DFT results

DFT-r2SCAN predicts that LiCa2Si3 [Pnnm] has an intensity reflection coefficient at 450 nm of 40 %, an intensity reflection coefficient at 550 nm of 39 %, an intensity reflection coefficient at 633 nm of 38 % and an intensity reflection coefficient at 650 nm of 38 %. DFT-r2SCAN predicts that TiFe4Sn [F-43m] has an intensity reflection coefficient at 450 nm of 54 %, an intensity reflection coefficient at 550 nm of 54 %, an intensity reflection coefficient at 633 nm of 57 % and an intensity reflection coefficient at 650 nm of 59 %. DFT-r2SCAN gives Ni6ZnGa [P4/mmm] an intensity reflection coefficient at 450 nm of 61 %, an intensity reflection coefficient at 550 nm of 67 %, an intensity reflection coefficient at 633 nm of 67 % and an intensity reflection coefficient at 650 nm of 67 %. DFT-r2SCAN gives CoIrZnAl [F-43m] an intensity reflection coefficient at 450 nm of 51 %, an intensity reflection coefficient at 550 nm of 63 %, an intensity reflection coefficient at 633 nm of 63 % and an intensity reflection coefficient at 650 nm of 63 %. r²SCAN+rVV10 gives SrZr4Se8 [R-3m] an intensity reflection coefficient at 450 nm of 24 %, an intensity reflection coefficient at 550 nm of 38 %, an intensity reflection coefficient at 633 nm of 30 % and an intensity reflection coefficient at 650 nm of 30 %. DFT-r2SCAN predicts that Sc6PdSn2 [P-62m] has an intensity reflection coefficient at 450 nm of 42 %, an intensity reflection coefficient at 550 nm of 43 %, an intensity reflection coefficient at 633 nm of 38 % and an intensity reflection coefficient at 650 nm of 40 %. DFT-r2SCAN predicts that EuPt2Si2 [I4/mmm] has an intensity reflection coefficient at 450 nm of 35 %, an intensity reflection coefficient at 550 nm of 51 %, an intensity reflection coefficient at 633 nm of 64 % and an intensity reflection coefficient at 650 nm of 64 %. DFT-r2SCAN gives SrZn3Sn3 [R-3m] an intensity reflection coefficient at 450 nm of 66 %, an intensity reflection coefficient at 550 nm of 64 %, an intensity reflection coefficient at 633 nm of 62 % and an intensity reflection coefficient at 650 nm of 63 %. DFT-r2SCAN predicts that Y2CuAl [P4/mmm] has an intensity reflection coefficient at 450 nm of 51 %, an intensity reflection coefficient at 550 nm of 53 %, an intensity reflection coefficient at 633 nm of 54 % and an intensity reflection coefficient at 650 nm of 54 %. DFT-r2SCAN predicts that La3Cu4Zn2 [C2/m] has an intensity reflection coefficient at 450 nm of 44 %, an intensity reflection coefficient at 550 nm of 66 %, an intensity reflection coefficient at 633 nm of 77 % and an intensity reflection coefficient at 650 nm of 79 %. DFT-r2SCAN gives Nb4WMn5 [P4/mmm] an intensity reflection coefficient at 450 nm of 61 %, an intensity reflection coefficient at 550 nm of 62 %, an intensity reflection coefficient at 633 nm of 65 % and an intensity reflection coefficient at 650 nm of 64 %. DFT-r2SCAN predicts that La8CuGa2 [C2/m] has an intensity reflection coefficient at 450 nm of 65 %, an intensity reflection coefficient at 550 nm of 66 %, an intensity reflection coefficient at 633 nm of 65 % and an intensity reflection coefficient at 650 nm of 65 %.